crystal; space group; system; method; net unpaired spin on all aluminum atoms combined [electrons]; net unpaired spin on all carbon atoms combined [electrons]; net unpaired spin on all hafnium atoms combined [electrons]; net unpaired spin on all nitrogen atoms combined [electrons]
wurtzite AlN; P63mc; C on N's site next to Hf on Al's site, charge -1, spin 1/2, about Cs symmetry; r²SCAN on HSE06 geometries; 0.40; 0.02; 0.27; 0.32